Computed values

Mg-Sc-Ru-Ga compound MgSc4RuGa2 (R-3m), neutral antisite Ga on the Ru sublattice, 32-atom cell
functional: r2SCAN meta-GGA
average nearest-neighbor outward relaxation at the defect site: 0.063 angstrom
largest atomic shift in the host crystal: 0.099 angstrom

strontium molybdenum tungsten sulfide Sr2Mo3WS12 (C2)
functional: PET-OMAD-S (machine-learned potential)
atomic volume: 22.9 Å^3/atom

strontium disulfide (C2/c), S-site P, 1 in 16
functional: DFT (PBEsol)
cell spin magnetic moment: 1 μ_B
largest on-site spin moment: 0.265 μ_B

Ti-Rh compound Ti2Rh3, thin (001)-oriented layer, about 8 Å thick, with Co for the outermost Rh
functional: WC
magnetic moment per atom: 0.17 μ_B/atom

RhNi3Al4 (P4/mmm), (110) surface, 10.2 Å film
functional: BLYP
remark: doubtful: it includes the strain energy of another functional's geometry
specific surface energy: 1.05 J m⁻²

Mg-Ag-Ga compound Mg4AgGa5 (P4/mmm), (101) face, 8.9 Å film
functional: BEEF-vdW
remark: doubtful: the cells may differ in a second way, such as a distortion that only some of them made, so their differences needn't come from the stated change
WF: 4.04 eV

Y-Zr-Bi compound YZrBi (P4/nmm), (100) face, 8.6 Å film
functional: r2SCAN meta-GGA
avg. NN distance r_NN: 3.116 angstrom
geometric slab thickness excluding atomic radii: 6.962 angstrom
smallest interatomic separation: 3.037 angstrom

Ga4Al2P3Sb3 (Pm), neutral Sb monovacancy (next to 2 Al and 2 Ga), 24-atom cell
functional: PBEsol+D4
calculated energy gap between occupied and unoccupied states: 0.000 eV

6H-silicon carbide, Si-site Mo (site 1 of 3), 4.17% Mo
functional: HSE06 hybrid DFT
calculated energy gap between occupied and unoccupied states: 0.931 eV
cell spin magnetic moment: 2 μ_B
largest on-site spin moment: 1.109 μ_B

ordered In0.2Ga0.8Sb (Imm2)
functional: GW (G0W0 from r2SCAN)
calculated minimum direct energy gap: 0.808 eV

Cr-Al compound Cr3Al4 (I4/mmm), (100) face, 7.5 Å film
functional: MVS
remark: doubtful
D(E) averaged from about 0.2 eV below to about 0.2 eV above E_F: 0.400 states/eV per atom
spin polarization ratio near the Fermi energy: -17.23 %
largest on-site spin moment: 3.901 μ_B

cesium potassium actinium chloride Cs3KAc4Cl16 (R-3m)
functional: r2SCAN meta-GGA
atomic volume: 33.8 Å^3/atom

calcium ruthenium copper silicide CaRuCuSi2, thin (100)-oriented layer, about 8 Å thick, with Sr for the outermost Ca
functional: HSE12s
WF: 3.54 eV

Zr-Ir-Rh-Ga compound Zr3Ir2RhGa3 (P-62m), (10-10) face, 18.6 Å film
functional: HISS
calculated band gap E_g: 0.00 eV

(010)-oriented ordered PbS0.2Te0.8 surface (C2/m), 6.7 Å film
functional: HSE06 hybrid DFT
conduction band minimum below the vacuum level: 4.20 eV

Ru-Fe-Al compound Ru2FeAl (R-3m)
functional: PBEsol+DMFT
max. long-lived d moment (PM state): 2.512 μ_B
largest instantaneous d-shell moment m_inst: 2.768 μ_B

ordered Ge0.5Si5.5C (R3m)
functional: r2SCAN+D3(BJ)-ATM
D(E) averaged from about 0.4 eV below to about 0.4 eV above E_F: 0.072 states/eV per atom

sodium thallium sulfide NaTlS2 (C2/m)
functional: PET-MAD-S 1.6 (machine-learned potential)
K_0: 49 GPa

gold tin antimonide AuSnSb2 (I-42d), neutral O at an interstitial site, 32-atom cell, from the pure elements
functional: DFT-LDA
remark: doubtful: it includes the strain energy of another functional's geometry
E_f: -1.44 eV

nickel antimonide Ni3Sb (Pm-3n), Sb-site Bi, 1 in 8
functional: r2SCAN meta-GGA
substitution energy: 1.22 eV

(11-20)-oriented Ga4NP2As surface (P3m1), 9.3 Å film
functional: DFT (PBEsol)
remark: doubtful: the cells may differ in a second way, such as a distortion that only some of them made, so their differences needn't come from the stated change
IP: 5.01 eV

ordered Ga0.75Al0.25Sb (C222_1), Al-site Pb, 1 in 4
functional: HSE06 hybrid DFT
remark: doubtful: it includes the strain energy of another functional's geometry
substitution energy: 1.65 eV

MgHgI2 (R-3m), (11-20) surface, 6.1 Å film
functional: DFT (PBEsol)
specific surface energy: 0.15 J m⁻²

strontium platinum silicide SrPt3Si2 (P6_3/mmc), (10-10) face, 3.6 Å film
functional: DFT (PBEsol)
WF: 4.04 eV